Within r2SCAN with the gap of HSE06, with independent particles, Ga3Al7Se15 in Cm (gap: HSE06, wavelength: 193, period: 100, width: 30, height: 150) is found to have a refractive index n of the film at 193 nm of 2.17 and an extinction coefficient k of the film at 193 nm of 1.30. Within r²SCAN, V3B2 in P4/mbm is found to have a shear elastic modulus of 215 GPa and a tensile modulus of 509 GPa.